R-3c Al2O3(0001) covered by I4122 CdAs2(100) by r²SCAN+rVV10 → work of interfacial separation 0.91 J/m², minimum interfacial distance 2.32 Å, interface dipole (ID) 1.38 eV